HSE06 gives zinc on the gallium site (Zn<sub>Ga</sub>) in beta-Ga<sub>2</sub>O<sub>3</sub> [C2/m, no. 12] (charge 0, spin 1/2, on the Ga site with 4 O at a mean 1.84 Å, about Cs symmetry, nucleus: Ga with 6 O at 1.92 to 2.08 Å, 2.05 Å from the atom with the most spin, mean of 2 alike) a ⁶⁹Ga quadrupolar coupling constant C<sub>Q</sub> of 14.3 MHz, a nuclear quadrupole coupling asymmetry η of 0.61, a ∫(ρ↑ − ρ↓) dV over the atom's Voronoi cell of -0.006 electrons, a net s-electron spin within the atom's projector augmented-wave sphere of -0.003 electrons, a p-projected spin magnetization within the atom's PAW sphere of -0.006 electrons and a d contribution to the site's PAW-sphere spin magnetisation of -0.001 electrons.

PBEsol on HSE06 geometries predicts that platinum on the gallium site (Pt<sub>Ga</sub>) in InGaZnO<sub>4</sub> [P2/m, no. 10] (Ga and Zn ordered in rows, charge 0, spin 1/2, about Cs symmetry, nucleus: Ga with 5 O at 1.88 to 2.14 Å, 5.46 Å from the atom with the most spin) has a ⁶⁹Ga quadrupolar coupling constant C<sub>Q</sub> of 6.07 MHz and a ∫(ρ↑ − ρ↓) dV over the atom's Voronoi cell of 0.002 electrons.

HSE06 gives boron on the gallium site (B<sub>Ga</sub>) in wurtzite GaN (charge +1, spin 1/2, about C3v symmetry, nucleus: Ga with 4 N at 1.95 Å, 2.96 Å from the atom with the most spin) a ⁶⁹Ga quadrupolar coupling constant C<sub>Q</sub> of 0.26 MHz, a ∫(ρ↑ − ρ↓) dV over the atom's Voronoi cell of -0.003 electrons, a p-projected spin magnetization within the atom's PAW sphere of -0.002 electrons and a d contribution to the site's PAW-sphere spin magnetisation of -0.001 electrons.

PBEsol on HSE06 geometries gives a complex of nitrogen on the oxygen site and gallium on the silicon site (N<sub>O</sub>–Ga<sub>Si</sub>) in low quartz (SiO<sub>2</sub>) (charge -1, spin 1/2, about C1 symmetry, nucleus: Ga with 3 O at 1.81 Å and 1 N at 1.87 Å, part of the defect, 1.87 Å from the atom with the most spin) a ⁶⁹Ga quadrupolar coupling constant C<sub>Q</sub> of -14.2 MHz and a ∫(ρ↑ − ρ↓) dV over the atom's Voronoi cell of 0.003 electrons.